Calculated properties

We ran PBEsol on Co2PCl (P3m1) and found that its magnetic moment is 0.50 μB per atom.
When NaCuVO4 (#95) is calculated with PBE+U, the magnetic moment is 0.14 μB per atom.